When Pbcn HfO2 (in-plane cell vectors of the polar phase's (111) plane scaled by +2% biaxial strain, own orientation of lowest energy) is calculated with DFT-PBEsol (remark: not checked against measurements), the energy above the polar Pca2_1 film is 53.1 meV per formula unit. When an ordered alloy with Ge on 1 of 16 Si sites in Si in Fd-3m (neutral Si15Ge cell of symmetry F-43m, in shear on (111) along [11-2], other stresses relaxed) is calculated with DFT-r2SCAN (remark: not checked against measurements; earlier instabilities weren't tested), the ideal shear strength (first maximum of the true stress) is 9.24 GPa, the engineering shear strain γ at the ideal shear strength is 38.5 % and the solute-induced relative change in the ideal shear strength (ISS) of the host is -2.3 %. When the gas-phase reaction CH3N(CH3)CH2CH2NCH2 → CH3N(CH2)CH3 + CH2NCH2 is calculated with a collision-limit estimate on ωB97M(2)//PBE0-D3(BJ) with Lindemann falloff (remark: not checked against measurements), the upper-limit log10 k (k in s⁻¹) at 300 °C with 100 Pa of N2 as bath gas is -6.7. We ran DFT-PBEsol on substitutional Ta (Ta_Rh) in Rh (elemental rhodium) (remark: this method missed its lab check) and found that its relaxation volume is 3.5 Å^3, its slope of the defect formation energy versus biaxial strain in the (111) plane (tensile positive) is -96 meV/% and its strain coefficient of the formation energy for uniaxial stress along [100], tension positive is -25 meV/%. When Ga at the Mg position (Ga_Mg) in MgO (magnesium monoxide) (charge -1, atom: Mg with 6 O at 1.95 to 2.12 Å, 4.3 Å from the defect) is calculated with HSE06 ΔSCF on r2SCAN geometries (remark: such values missed their lab check, which had only other elements; the frozen core may make Mg's shifts 10 to 20% too large), the Mg 2p core-level binding energy shift from the defect-free crystal is -0.76 eV. We ran HSE06 on r2SCAN geometries on an O atom (bonded to 4 In; 3.91 Å from the defect) at an O vacancy holding two H (charge 0; as two H on metals; the missing O was bonded to 3 In and 1 Ga; nearest metals Ga at 1.9 Å, In at 2.3 Å, In at 2.3 Å, In at 2.4 Å and In at 3.5 Å) in amorphous multicomponent oxide with In, Ga and Zn cations in a mole ratio of 5:1:3 (remark: such values missed their lab check; a learned potential made the glass) and found that its ¹⁷O quadrupole coupling C_Q (eQV_zz/h) is 2.57 MHz. When a surface Mo atom (bonded to 10 Mo, and to O and S of the adsorbate; 0.1 Å above the adsorbate-free surface's top heavy atom) beside reacted MeSO3H (split into CH3OS (on Mo), O (on Mo) and OH (on Mo)) on pristine Mo(110) (adsorbate coverage of 0.89 per nm²) is calculated with r2SCAN+rVV10 (remark: other products may be lower), the shortest Mo-Mo bond distance is 2.67 Å, the largest bond length d(Mo–Mo) is 3.22 Å, the interatomic distance of the Mo-O bond (substrate to adsorbate) is 2.13 Å and the interatomic distance of the Mo-S bond (substrate to adsorbate) is 2.40 Å. When a single N-for-S substitution at an inner site of unsupported monolayer TiS3 is calculated with DFT-HSE06 (remark: such sites, shapes and spins missed their lab check), the μ_spin, net, at charge +1 is 0.0 μB, the dNN(N–Ti), q = +1 is 1.75 Å, the Bader partial charge on the N atom, cell charge +1 is -1.35 e, the μ_spin, net, at charge 0 is 1 μB, the dNN(N–Ti), q = 0 is 1.75 Å and the Bader partial charge on the N atom, cell charge 0 is -1.35 e. We ran r2SCAN+rVV10 on the reaction Ru(tmm)(CO)3 → Ru(tmm)(CO)2* + CO* (Ru(tmm)(CO)3 = tricarbonyl(trimethylenemethane)ruthenium) at a full inhibitor layer of hexanethiol (bound by HexSH → C6H13S* + ½ H2; 5.7 per nm²) on bare Ru(0001) surface (slab cell with a surface area of 1.57 nm²) (remark: not checked against measurements; a higher saddle may lie on the way; a spectator ligand has slipped on or left its metal; the inhibitors move aside, over an unknown barrier) and found that its apparent barrier (transition state vs. separated reactants) is 1.82 eV, its activation barrier relative to the adsorbed state is 2.13 eV and its shift of the transition-state energy by the inhibitor, inhibited less uninhibited surface, each at its best site is 5.75 eV. When Be at the Al position (Be_Al) in B2 nickel monoaluminide is calculated with RPBE (remark: not checked against measurements), the relaxation volume is -5.6 Å^3, the slope of the defect formation energy versus biaxial strain in the (001) plane (tensile positive) is 36 meV/% and the strain coefficient of the formation energy for uniaxial stress along [100], tension positive is 11 meV/%. We ran DFT-r2SCAN on a H–vacancy defect pair (H_i–V_C) in 4H-carborundum in #186 (4H polytype, charge 0, Cs symmetry, local vibrational mode: the highest of 2, mainly a stretch of Si-H) (remark: rough, as the stretch pulls hard on its neighbours) and found that its harmonic frequency shift on replacing the defect's hydrogen with deuterium is -379.4 cm^-1, its harmonic H/D frequency ratio with the defect's H replaced by D is 1.371 and its harmonic frequency shift on substituting ³⁰Si for ²⁸Si at a neighboring site 1.59 Å from the defect H atom is -1.0 cm^-1. When polar orthorhombic (Pca21) Hf0.5Zr0.5O2 with Al on 6.25% of the cation sites and Ta on 6.25% of the cation sites (stress-free, one quasi-random Hf14Zr14Al2Ta2O64 cell, uniform polarization reversal with the polar and spacer layers swapping roles) is calculated with r2SCAN+rVV10, the average relative displacement of anions and cations on polarization reversal is 0.507 Å and the average dynamical charge per anion along the switching path is -1.96 e. We ran DFT-PBEsol on B3-type AlN with Nd at 33.3% cation-site occupancy (zero external stress, random alloy modelled by one Al32Nd16N48 SQS) (remark: not checked against measurements) and found that its ΔE relative to wurtzite is 64.1 meV per formula unit. We ran ωB97M-V/SMD//B3LYP-D4 with 12 explicit outer waters on the deprotonation of aqueous [MoO2Cl(OH)(H2O)2] to give [MoO3Cl]⁻, 2 H2O and H⁺ (remark: this method missed its lab check; the method's mean absolute error on like measurements is 1.6 log units) and found that its −log Ka at 25 °C is 5.4 and its standard Gibbs energy of reaction (ΔrG°) at 25 °C is 31.0 kJ mol⁻¹. We ran r2SCAN+rVV10 on MoO2Cl2 adsorbed on a full inhibitor layer of pyridine (bound by pyridine → pyridine*; 2.1 per nm²) on amorphous SiO2 with 4.1 OH per nm² (1.45 nm² cell) (remark: one patch of a glass that a learned potential made; the slab has a lower form) and found that its nearest-neighbour distance from the molecule's O to surface H is 1.82 Å, its shortest Mo–N distance between the molecule and an inhibitor (Mo in the molecule, N in the inhibitor) is 2.31 Å, its precursor Mo height relative to the top of the undisturbed layer (highest heavy atom) is -0.5 Å and its net Bader charge on the adsorbed molecule is -0.17 e. When the (6 5 0) facet of Cu (copper) in #225 (unreconstructed (110) vicinal) is calculated with LDA on rescaled PBEsol geometries (remark: not checked against measurements), the surface energy is 2.12 J m-2. When Cu (Fm-3m) is measured, the mean surface energy is 1.78 J/m². We ran r2SCAN-D4//ωB97X-D3(BJ) on the gas-phase dissociative ionization e⁻ + YCl2(OMe) → YCl2⁺ + OCH3 + 2 e⁻ (remark: not checked against measurements) and found that its minimum energy thermochemically required for the reaction at 0 K is 11.38 eV. We ran r2SCAN+rVV10 on Pca2₁ ZrO2 with an uncompensated oxygen-vacancy concentration of 4.69% of the O sublattice (free of stress, Zr32O61 per cell, coherent 180° polarization switching through the tetragonal (t) phase) and found that its transition-state volume per cation is 33.85 Å^3 and its calculated electronic band gap (at the transition state) is 1.34 eV. We ran DFT-PBEsol on 2D NbOCl2 (monolayer, NbOI2 prototype) (polar mode amplitude set to zero at the polar-phase cell parameters, biaxial strain +4%) (remark: not checked against measurements) and found that its energy referenced to the polar configuration is 337.24 meV per 8-atom cell. We ran optB88-vdW//rev-vdW-DF2 on dissociation of adsorbed MoOCl2 into MoOCl* and Cl* on Si-terminated Mo3Si(110) (remark: the same calculation in rev-vdW-DF2 missed its lab check; the saddle is mainly another motion than the bond's breaking) and found that its Ea from the adsorbed reactant is 0.14 eV. When a rutile TiO2 supercell (8 formula units) with 1 Y substituting for Ti and 1 F for O (minimum-energy configuration among those examined, no residual stress, sp. gr. Cm, rutile parent-cell axes (a ≤ b)) is calculated with PBEsol on r2SCAN+rVV10 geometries (remark: not checked against measurements), the mean Born effective charge Z*aa of Ti is 5.66 e, the average Born effective charge of Ti along the b axis is 5.66 e, the mean Z*cc(Ti) is 6.66 e, the mean Born effective charge Z*aa of Y is 4.29 e, the average Born effective charge of Y along the b axis is 4.29 e and the mean Z*cc(Y) is 4.95 e. We ran LAK on r2SCAN geometries on an In atom (with a share of the trapped electrons; neighbours O at 2.06, 2.08 and 2.15 Å; nearest metal In at 2.77 Å; 2.06 Å from the defect) at an O vacancy holding one H (charge -1; as H on metal; the missing O was bonded to 2 In and 1 Zn; nearest metals In at 2.1 Å, In at 2.1 Å, Zn at 2.2 Å, Zn at 2.7 Å and Zn at 3.6 Å) in low-density a-InGaZnO4 (ρ = 4.75 g/cm³) (remark: such values missed their lab check, which had only other elements; a learned potential made the glass; metals trap two of the electrons, and in HSE06 such forms are almost never as stable as charge +1) and found that its ¹¹⁵In C_Q is -248 MHz and its quadrupolar asymmetry is 0.41. When Ir/Ta(110) (single adatom) (no reaction with the surface) is calculated with RPBE (remark: the same calculation in r2SCAN+rVV10 missed its lab check), the Eb = E_slab + E_atom − E_slab+atom is 7.61 eV. When Co(acac)2 adsorbed on Al/Co-terminated CoAl(110) (acac: acetylacetonate) is calculated with detailed balance with unit sticking on rev-vdW-DF2 (remark: this method missed its lab check on binding energies), the log10(kd/s⁻¹) for desorption at 200 °C is -7.0, the log10(kd/s⁻¹) for desorption at 300 °C is -1.9 and the log10(kd/s⁻¹) for desorption at 400 °C is 1.6.